Simulation summary

- 1T-platinum diselenide in P-3m1, phosphorus dopant on a selenium site, 1 out of 18: SevenNet-0 (machine-learned potential) (remark: doubtful: it includes the strain energy of another functional's geometry) substitutional energy 0.28 eV